Simulation summary

Within r²SCAN+U, monoclinic Co(ClO2)(ClO4)Cl (P2_1/m, No. 11) is found to have a net magnetic moment μ of 0.00 Bohr magnetons per atom.
KCuH2 (C2/c) was studied in r2SCAN meta-GGA, where its computed bandgap equals 1.73 eV.
YScN2 (R-3m) was studied in DFT (PBE), where its modulus of elasticity in shear equals 130 GPa and its E equals 313 GPa.
NaLiP2O6 (C222) was studied in HSE06 hybrid DFT, where its cell volume per atom equals 13.7 Å3/atom.